Calculated properties

Within GFN1-xTB (tight binding), Ga7N2P2As3 in Cm is found to have a volume of 19.9 Å^3/atom.
Nb2Ru3 in I4/mmm was studied in DFT (PBEsol), where its heat of formation equals -0.10 eV per atom.
Cd3Hg2S4Se in I-4m2 was studied in hybrid DFT (HSE06), where its a equals 4.211 Å, its cell length c equals 29.80 Å, its mass per unit volume equals 5.943 g/cm3 and its mean nearest-neighbour distance equals 2.570 Å.
Within PET-OMat-S (machine-learned potential), Fe3Pt4Al in Pmmm is found to have an arithmetic mean of the Voigt and Reuss shear moduli of 106.8 GPa, a polycrystalline Young's modulus (Hill) of 274.9 GPa, a polycrystalline Poisson's ratio ν (Hill average) of 0.287, a longitudinal sound velocity vl (polycrystalline) of 4.872 km s⁻¹, a shear sound speed (polycrystalline) of 2.661 km s⁻¹ and a Debye temperature derived from elastic moduli of 371.8 K.
Within DFT (PBEsol), MgMn3Te4 in P-43m (remark: not the ground state; doubtful: the gap is so narrow that the bands may be inverted) is found to have a CBM effective mass of 3.09 m₀.
CaFeC in P4/nmm was studied in DFT-LDA, where its density of states within about 0.2 eV of the Fermi energy equals 0.593 states/eV per atom.
Mg2Zn2S3Se in R3m was studied in PET-MAD-S 1.6+D3(BJ) (machine-learned potential), where its heat of formation equals -1.33 eV per atom.
Within DFT (r2SCAN), Sr2IrGe in R3m is found to have a bulk elastic modulus of 29 GPa.
MnIr4Al5 in P4/mmm was studied in DFT-LDA, where its density of states within about 0.2 eV of the Fermi energy equals 0.322 states/eV per atom, its spin polarization P close to the Fermi level equals -60.56 % and its highest spin moment of any atom equals 1.278 μ_B.
BaBi2HfO6 in R3 was studied in DFT (PBEsol), where its static dielectric constant κ equals 36.2.
C10H10FeN4O10 in P-1 was studied in mTASK, where its highest spin moment of any atom equals 3.790 μ_B.
Within sX-LDA, PbP in R-3m is found to have a computed band gap of 0.00 eV.
Mo2FeB2 in P4/mbm was studied in DFT (PBEsol) (remark: doubtful: two programs disagree under PBEsol), where its imaginary refractive index (589 nm) equals 3.599 and its imaginary refractive index (193 nm) equals 2.763.
Within HSEsol, Zr3Rh in Pm-3n (at the lattice parameters of Nb3Rh) is found to have a density of states within about 0.2 eV of the Fermi energy of 0.651 states/eV per atom.
Sr2CaMgCl8 in Immm was studied in hybrid DFT (HSE06), where its computed band gap equals 6.12 eV.
ReMo3S8 in Imm2 was studied in HSE06+D3(BJ) (remark: doubtful: it includes the strain energy of another functional's geometry), where its heat of formation equals -0.90 eV per atom.